{"compound": "the gas-phase dissociative ionization e⁻ + Sn(acac) → Sn + acac⁺ (rearranged) + 2 e⁻", "system": "acac: acetylacetonato", "method": "PBE0-D3(BJ)//ωB97X-D3(BJ)", "remark": "not checked against measurements; an atom's spin-orbit lowering may be too small", "thermodynamic threshold energy at 0 K [eV]": 11.91}
{"compound": "the gas-phase ion-pair formation e⁻ + POCl2 → POCl⁺ + Cl⁻ + e⁻", "method": "CCSD(T)//ωB97X-D3(BJ)", "remark": "not checked against measurements", "thermodynamic threshold energy at 0 K [eV]": 9.04}
{"compound": "the gas-phase dissociative electron attachment e⁻ + NiCl(NH2) → Ni(NH2) + Cl⁻", "method": "PBE0-D3(BJ)//ωB97X-D3(BJ)", "remark": "not checked against measurements", "thermodynamic threshold energy at 0 K [eV]": 0.76}
{"compound": "polar dissociation of an isolated MnCl(CO)2 molecule to MnCl(CO)⁻ and CO⁺ by electron impact", "method": "CCSD(T)//ωB97X-D3(BJ)", "remark": "not checked against measurements", "thermodynamic threshold energy at 0 K [eV]": 13.39}